DFT results

[PET-OMat-S (machine-learned potential)] GaAl5P5Sb (P3m1): volume = 22 Å³/atom
[DFT-r2SCAN] KNaCu2S2 (Cm), Cm order with 64% unlike pairs: formation energy = -0.8 eV/atom
[DFT-HSE06] AgCdInSe3 (Cm), Cm order with 57% unlike pairs: formation energy = -0.6 eV/atom
[PBEsol+U] Zn2SeO (P-4m2): elastic Debye temperature = 329.4 K
[PET-OMat-S (machine-learned potential)] NiZn2In (P63/mmc): volume = 16 Å³/atom
[rVV10] Bi4As2S3 (P-3m1): formation energy = -0.2 eV/atom
[HSE06+D3(BJ)] C4N5Se3 (P-1): density of states within about 0.4 eV of the Fermi level = 0.157 states/eV per atom
[DFT-r2SCAN] FeSi-type MnSi: net magnetic moment = 1.0 μB/atom; vs experiment: saturation moment per atom = 0.2 μB (B20, spontaneous moment per Mn; helimagnetic in zero field)
[MS-B86bl] Ti4CrMoPt2 (P4/mmm) (remark: doubtful: the cells may be in different spin or electronic states, so their differences needn't come from the stated change): density of states within about 0.2 eV of the Fermi level = 0.707 states/eV per atom
[PBEsol+SOC] DyCo3B2 (P6/mmm) (remark: doubtful): density of states within about 0.2 eV of the Fermi level = 1.366 states/eV per atom
[PBEsol+D3(BJ)] Hg3ZnS3Te (Pm): formation energy = -0.3 eV/atom
[vdW-DF-cx] 1T-PtS2: elastic constant C44 = 49.42 GPa, Poisson's ratio (Hill average) = 0.198
[DFT-r2SCAN] Nb5Cr (Cmmm), -2% biaxial strain in the (001) plane: density of states within about 0.2 eV of the Fermi level = 1.139 states/eV per atom, energy relative to the unstrained cell = 12.34 meV/atom, mean in-plane stress, positive in tension = -5.856 GPa
[WC] WCo2 (Fd-3m), no spin (remark: doubtful: it includes the strain energy of another functional's geometry): energy relative to the ferromagnetic start = 0.04 meV per Co atom
[PET-OMat-S (machine-learned potential)] Sc4PTe4 (I4/m): shear modulus (Hill average) = 32.27 GPa, Young's modulus (Hill average) = 79.22 GPa, elastic constant C11 = 99.38 GPa, elastic constant C12 = 18.58 GPa, elastic constant C13 = 19.34 GPa, elastic constant C33 = 124.7 GPa
[DFT-HSE06] Pu4As3P (Pm-3m) (remark: doubtful: the cells may be in different spin or electronic states, so their differences needn't come from the stated change): density of states within about 0.2 eV of the Fermi level = 0.876 states/eV per atom, spin polarisation near the Fermi level = 95.18 %, largest spin moment on one atom = 4.834 μB
[DFT-r2SCAN] BaZrN2 (R-3m), -0.8% biaxial strain in the (10-10) plane: strain normal to the (10-10) plane = 0.443 %
[DFT-PBEsol] Pd2InSn (P4/mmm): volume = 18 Å³/atom
[DFT-HSE06] Ti2Cu2WRu3 (P4mm): formation energy = -0.1 eV/atom
[DFT-r2SCAN] HgGa2Se4 (I-4), on the lattice of HgGa2S4: mean distance to the nearest neighbour = 2.400 Å, mean distance from the Se site to its 3 nearest neighbours = 2.448 Å
[PET-MAD-S 1.6 (machine-learned potential)] Sn3Si3C8 (R3m), at 3 GPa: volume = 12 Å³/atom
[HSE06+BSE] Ca2SnO4 (Pbam), +3% biaxial strain in the (100) plane, other dimensions held: refractive index at 589 nm with excitons = 2.047
[DFT-PBEsol] Au3Ag7 (C2/m): volume = 17 Å³/atom
[optB88-vdW] VFe5S8 (Pm), at 5 GPa: density of states within about 0.4 eV of the Fermi level = 0.708 states/eV per atom